1. MnSbSe2Br [Pnma], (010) surface, 7.9 Å film: r2SCAN+rVV10 (remark: not the ground state) maximum site-projected spin moment 4.512 Bohr magnetons
2. NbSi26C27 [F-43m]: MS-B86bl (remark: doubtful) maximum site-projected spin moment 0.068 Bohr magnetons
3. Mg2MnIBr5 [Cm]: SCAN+rVV10 maximum site-projected spin moment 4.499 Bohr magnetons, E_mix (ref. Mg2MnI6 and Mg2MnBr6, both P-31m) 7.703 meV/atom
4. V2BaF6 [P-31m]: SCAN+rVV10 (remark: not the ground state) maximum site-projected spin moment 2.696 Bohr magnetons
5. FeCa3N3 [Cmcm], (001) surface, 12.4 Å film: DFT-r2SCAN maximum site-projected spin moment 2.315 Bohr magnetons
6. MoCs2F6 [P-3m1]: vdW-DF2 maximum site-projected spin moment 1.579 Bohr magnetons
7. FeTl2LiF6 [Fm-3m], neutral F vacancy defect, 40-atom cell: DFT-r2SCAN (remark: doubtful: the run may have ended in a false, metastable or unconverged electronic or spin state) maximum site-projected spin moment 4.086 Bohr magnetons
8. ordered In1.5Al0.5Se3 [Cm], substitutional Hg impurity at the In site (4-fold site), 1 in 12: rVV10 maximum site-projected spin moment 0.086 Bohr magnetons
9. chalcopyrite MgSiAs2, substitutional Y impurity at the Mg site, 1 in 16: Hartree-Fock maximum site-projected spin moment 0.022 Bohr magnetons
10. Tl2FrF7 [Cmmm], neutral H interstitial, 30-atom cell: DFT-r2SCAN (remark: doubtful) maximum site-projected spin moment 0.794 Bohr magnetons
11. Sr2FeAlO6 [P4/mmm]: r2SCAN+rVV10 maximum site-projected spin moment 2.870 Bohr magnetons
12. CuRuCa2O6 [R3]: r2SCANh (remark: doubtful) maximum site-projected spin moment 1.852 Bohr magnetons
13. FeGeOSe [Pca2_1]: r2SCAN+rVV10 (remark: not the ground state) maximum site-projected spin moment 3.384 Bohr magnetons
14. Ba2VO4 [I4/mmm]: r2SCAN+rVV10 maximum site-projected spin moment 0.846 Bohr magnetons
15. OsHCl6 [C2/m]: DFT-PBEsol maximum site-projected spin moment 1.674 Bohr magnetons
16. PdIrBaO6 [P312], (11-20) surface, 5.2 Å film: HSE12s maximum site-projected spin moment 0.698 Bohr magnetons
17. Mn3ZnO7 [R-3]: mBEEF (remark: not the ground state) maximum site-projected spin moment 2.847 Bohr magnetons
18. Sr2CuCrO3S [P4/nmm], (100) surface, 5.8 Å film: DFT-HSE06 maximum site-projected spin moment 2.519 Bohr magnetons
19. Ni8N [Fm-3m], (111) surface, 16.4 Å film: DFT-HSE06 maximum site-projected spin moment 0.995 Bohr magnetons
20. vacancy-ordered double perovskite Cs2TeBr6, neutral Cs vacancy defect, 36-atom cell: DFT-PBEsol (remark: doubtful: the cell's symmetry or starting geometry may have kept it from a lower structure) maximum site-projected spin moment 0.032 Bohr magnetons
21. CdOsF6 [R-3], neutral Cd vacancy, 32-atom cell: DFT-r2SCAN (remark: doubtful: differences from other cells or methods may come from unequal k-meshes, smearings or other settings) maximum site-projected spin moment 1.438 Bohr magnetons
22. VMoW2Te8 [P3m1]: DFT-r2SCAN maximum site-projected spin moment 1.242 Bohr magnetons
23. VMg2I6 [C2/m], sheet, 2 layers: rVV10 maximum site-projected spin moment 2.740 Bohr magnetons
24. MnNb2S4Se2 [P3m1]: DFT-HSE06 (remark: not the ground state) maximum site-projected spin moment 3.780 Bohr magnetons